According to PBEsol, Co1 Cu3 Ni4 (P4/mmm) (at the lattice parameters of CoPt3Ni4) has a D(E) averaged from about 0.2 eV below to about 0.2 eV above E_F of 1.250 states/eV per atom, a spin polarisation in the vicinity of the Fermi level of -59.43 % and a maximum spin magnetic moment on a single atom of 1.942 Bohr magnetons.

According to PBEsol, CrCo2Ge (P4/mmm) (at 6 GPa) has a D(E) averaged from about 0.2 eV below to about 0.2 eV above E_F of 0.485 states/eV per atom, a mean Fermi speed of 2.486 10⁵ m/s, a spin polarisation in the vicinity of the Fermi level of 86.51 % and a maximum spin magnetic moment on a single atom of 2.050 Bohr magnetons.

At the LDA level, B4 Co2 Ti1 (Immm) shows a D(E) averaged from about 0.2 eV below to about 0.2 eV above E_F of 0.462 states/eV per atom.

In the lab, unstrained Co1 Ni3 (Fm-3m) shows an ordered moment of 1.9 μB (for Co, neutron diffraction). At the r2SCAN level, Co1 Ni3 (P63/mmc) (ε_biax = +1.2% in the (0001) plane) shows a D(E) averaged from about 0.2 eV below to about 0.2 eV above E_F of 1.307 states/eV per atom, a spin polarisation in the vicinity of the Fermi level of -78.80 %, a maximum spin magnetic moment on a single atom of 2.081 Bohr magnetons, a strain energy per atom of 3.977 meV per atom and a mean biaxial stress (tension positive) of 4.985 GPa.